Calculated properties

1. underdense amorphous InGaZnO4 of density 5.53 g/cm³, O atom (bonded to 1 In, 1 Ga and 1 Zn; 3.48 Å from the defect) at interstitial H (charge -1; as a hydroxyl; nearest metals Ga at 2.4 Å, Zn at 2.5 Å, Zn at 2.5 Å, Zn at 2.9 Å and Ga at 3.1 Å): LAK on r2SCAN geometries (remark: such values missed their lab check; a learned potential made the glass; it may ionize in a larger cell; metals trap two of the electrons, and in HSE06 such forms are almost never as stable as charge +1; includes a lasting rearrangement of the glass) nuclear quadrupole coupling constant C_Q of ¹⁷O 4.68 MHz